DFT results

Formula & System & Method & Remark & Result \\
\hline
C2H2 adsorbate on a clean NiSi(010) substrate, space group Pnma (No. 62, standard setting), b shortest & undissociated, 0.89 molecules/nm² & rev-vdW-DF2 & not checked against measurements; the thin slab distorts; the surface is metastable, as it has a lower form & adsorption energy E_ads (negative = exothermic) -2.77 eV \\
the gas-phase dissociative ionization e⁻ + ZrPhCl3 → ZrPhCl2 + Cl⁺ + 2 e⁻ & - & B2GP-PLYP-D3(BJ)//ωB97X-D3(BJ) & not checked against measurements & thermodynamic threshold (T = 0 K) 18.03 eV \\
tricarbonyl(1,3-cyclohexadiene)ruthenium adsorbed on α-cristobalite SiO2(101) with 4.9 single silanols per nm² & coverage 0.61 per nm², intact & r2SCAN+rVV10 & - & shortest H-bond distance r(H···O), surface-donated 2.09 Å; largest change in d(Ru–C) from the free to the adsorbed molecule 0.019 Å \\
the reaction CH4* → CH3* + H* on Si-terminated CoSi2(111) & - & harmonic transition-state theory on rev-vdW-DF2 & this method missed its lab check on barriers; the barrier may be too low, as DFT didn't follow the whole path & log10(k1/s⁻¹), forward step, T = 200 °C -2.9; log10(k1/s⁻¹), forward step, T = 300 °C -0.8; log10(k1/s⁻¹), forward step, T = 400 °C 0.7; log10 of the reverse rate constant in s⁻¹ at 300 °C, per site at unit coverages 0.8; log10 γ at 300 °C, γ = reaction probability per gas-surface collision -11.9 \\